Simulation summary

Calculations on the etch reaction HfF4(s) + 3 Hacnac(g) → HfF(acnac)3(g) + 3 HF(g) (acnac = 4-iminopent-2-en-2-olate) of HfF<sub>4</sub>(s) (space group C2/c) with rev-vdW-DF2//r2SCAN+rVV10 (remark: only r2SCAN+rVV10 has a lab check's verdict) yield an overall reaction energy, normalised to the number of atoms removed of 2.49 eV.

With rev-vdW-DF2//r2SCAN+rVV10, we obtain for the reaction Ba* + 2 F* + 2 SiCl4(g) → Ba vacancy + BaCl2(g) + 2 SiFCl3(g) at a top Ba atom (originally bonded to 7 F) on BaF2(111) (1.48 nm² cell) (remark: r2SCAN+rVV10 missed its lab check on which materials etch) an overall reaction energy, normalised to the number of atoms removed of 4.23 eV.

Calculations on the reaction Mn* + 2 Cl* + NMe3(g) → Mn vacancy + MnCl2(NMe3)(g) at a top Mn atom (originally bonded to 5 Cl) on MnCl<sub>2</sub>(10-14) surface (surface unit cell of 1.58 nm²) with r2SCAN+rVV10 (remark: not checked against measurements) yield an overall reaction energy, normalised to the number of atoms removed of 1.60 eV.

Calculations on the reaction Co* + 2 F* + 2 Al(CH3)3(g) → Co vacancy + Co(CH3)2(g) + 2 AlF(CH3)2(g) at a top Co atom (originally bonded to 5 F) on CoF2(110) (1.25 nm² cell) with HSE06-D3(BJ)//r2SCAN+rVV10 (remark: r2SCAN+rVV10 missed its lab check on which materials etch) yield an overall reaction energy, normalised to the number of atoms removed of 3.00 eV.

With rev-vdW-DF2//r2SCAN+rVV10, we obtain for the reaction Hf* + 4 F* + iPrOH(g) → Hf vacancy + HfF3(OiPr)(g) + HF(g) at a top Hf atom (originally bonded to 6 F; already out on the surface, 6.3 Å from its lattice site) on fluorinated monoclinic HfO2(-111), with 18.3 F per nm² (in a rebuilt form of the surface, 1.31 nm² cell) (remark: r2SCAN+rVV10 missed its lab check on which materials etch; the surface has many rebuilt forms, and lower ones may exist; the surface is metastable, as it has a lower form) an overall reaction energy, normalised to the number of atoms removed of 2.33 eV.

Calculations on the etch reaction LaCl3(s) + 2 H2O(g) → LaCl(OH)2(g) + 2 HCl(g) of LaCl<sub>3</sub>(s) (space group P63/m) with r2SCAN+rVV10 yield an overall reaction energy, normalised to the number of atoms removed of 4.72 eV.

With rev-vdW-DF2//r2SCAN+rVV10, we obtain for the reaction Cd* + 2 F* + 2 Ga(NMe2)3(g) → Cd vacancy + Cd(NMe2)2(g) + 2 GaF(NMe2)2(g) at a top Cd atom (originally bonded to 7 F) on CdF<sub>2</sub>(111) surface (surface unit cell of 1.50 nm²) (remark: r2SCAN+rVV10 missed its lab check on which materials etch) an overall reaction energy, normalised to the number of atoms removed of 3.59 eV.

Calculations on the reaction Ni* + 2 Cl* + 2 CH3OH(g) → Ni(OCH3)2(g) + 2 HCl(g) at the added Ni atom (originally bonded to 4 Cl) on NiCl<sub>2</sub>(10-14) with one added NiCl<sub>2</sub> unit (surface unit cell of 1.44 nm²) with rev-vdW-DF2//r2SCAN+rVV10 (remark: r2SCAN+rVV10 missed its lab check on which materials etch; its electronic state is in doubt) yield an overall reaction energy, normalised to the number of atoms removed of 2.14 eV.